Computed values

When WMoSiGe3 (Amm2) is calculated with hybrid DFT (HSE06), the mean density of states in a window of roughly ±0.4 eV centred on EF is 0.108 states/eV per atom.

When S substituting for Se (site 1 of 2) in MnSe (R-3m, rhombohedral) (1/12 substitution) is calculated with DFT (r2SCAN) (remark: not the ground state), the mean density of states in a window of roughly ±0.4 eV centred on EF is 0.435 states/eV per atom, the spin polarization around the Fermi energy is 15.38 %, the total magnetic moment per cell is 56.32 μB and the maximum local spin moment is 4.299 μB.

When the (010) surface of HgCd2O3 (Imm2, orthorhombic) (5.4 Å thick film) is calculated with hybrid DFT (HSE06), the IP is 6.1 eV.

We ran DFT (r2SCAN) on Au substituting for Ru in AlNiRuTi (Pmmm, orthorhombic) (1/8 substitution) and found that its mean density of states in a window of roughly ±0.4 eV centred on EF is 0.675 states/eV per atom.

We ran hybrid DFT (HSE06) on the (100) surface of Ni5V (Cmmm, orthorhombic) (5.2 Å thick film) and found that its computed bandgap energy is 0.0 eV.

When GaMnSc2C (C2/m, monoclinic) is calculated with WC, the mean density of states in a window of roughly ±0.4 eV centred on EF is 0.470 states/eV per atom.

We ran DFT (r2SCAN) on the (010) surface of Fr2N2Br (C2/m, monoclinic) (5.0 Å thick film) and found that its mean density of states in a window of roughly ±0.2 eV centred on EF is 0.877 states/eV per atom.

When ordered K0.25Li1.75O (P-43m, cubic) is calculated with TPSSh (remark: doubtful: it includes the strain energy of another functional's geometry), the Li2O–K2O mixing energy (Fm-3m endmembers as reference) is 227.0 meV/atom.

When Sc2Ag2C (R-3m) is calculated with hybrid DFT (HSE06), the computed bandgap energy is 0.0 eV.

We ran DFT (LDA) on the (100) surface of HgS (Pmn21, orthorhombic) (9.6 Å thick film) (remark: doubtful: it includes the strain energy of another functional's geometry) and found that its surface formation energy is 0.1 J m⁻².

When a (010) film of Ti2Al (about 9 Å thick, with Ga for the outermost Al) is calculated with DFT-PBEsol, the WF is 4.4 eV.

When Ta substituting for Cu in khatyrkite (CuAl2) (25% Ta doping) is calculated with DFT (r2SCAN), the length of lattice vector a is 6.066 Å, the lattice constant c is 5.069 Å, the average distance from the dopant site to its 10 nearest neighbors is 2.688 Å and the volume change per atom is 7.986 %.

When Cu substituting for Cd (site 6 of 7) in Cd7S2Te5 (R3m) (1 in 21) is calculated with r2SCAN+D4 (remark: doubtful: the moment doesn't fit the electron count, so bands are partly filled on this k-mesh), the total magnetic moment per cell is 0.518 μB and the maximum local spin moment is 0.114 μB.

We ran BEEF-vdW on Cu substituting for Si in NiSi2 (Fm-3m, cubic) (1/32 substitution) and found that its energy of substitution is -0.7 eV.

We ran DFT-PBEsol on Al7Ga2W2 (C2/m, monoclinic) and found that its lowest q = 0 optical phonon frequency ν_opt (minus sign if imaginary) is 75.04 cm^-1.

We ran LAK on the (11-20) surface of Pb2SrTe3 (P-3m1, trigonal) (11.5 Å thick film) (remark: doubtful: it includes the strain energy of another functional's geometry) and found that its surface formation energy is 0.4 J m⁻².

When As substituting for Se in RuBa2O2Se2 (C2/m, monoclinic) (12.5% As doping) is calculated with DFT-PBEsol, the total magnetic moment per cell is 7 μB and the maximum local spin moment is 1.106 μB.

When NbTi (Pm-3m, cubic) is calculated with hybrid DFT (HSE06), the computed bandgap energy is 0.0 eV.

We ran r2SCAN+D3(BJ) on a neutral Ga vacancy (site 3 of 3) in Al3Ga3NAs5 (Pm, monoclinic) (pure-element reservoirs, 24-atom supercell) and found that its defect formation energy is 3.6 eV.

We ran DFT-PBEsol on the (110) surface of RhZrSc4 (C2/m, monoclinic) (9.4 Å thick film) and found that its WF is 3.1 eV.

When Ni6Pt3FeMn2 (P4/mmm, tetragonal) is calculated with SOGGA, the mean density of states in a window of roughly ±0.4 eV centred on EF is 0.935 states/eV per atom, the spin polarization around the Fermi energy is -5.96 % and the maximum local spin moment is 3.370 μB.

When Cr2WMoN4 (P3m1) is calculated with hybrid DFT (HSE06), the mean density of states in a window of roughly ±0.4 eV centred on EF is 0.379 states/eV per atom.

We ran PET-OMat-S (machine-learned potential) on Hf7C2N5 (I4/mmm, tetragonal) and found that its isotropic shear modulus μ (Hill approximation) is 157.4 GPa, its isotropic Young's modulus in the Voigt–Reuss–Hill (VRH) scheme is 390.7 GPa, its c11 is 454.3 GPa, its c12 is 188.1 GPa, its c13 is 116.6 GPa and its c33 is 508.2 GPa.

We ran optB88-vdW on Ni substituting for Ge in A15 Mo3Ge (1/8 substitution) and found that its mean density of states in a window of roughly ±0.4 eV centred on EF is 0.526 states/eV per atom.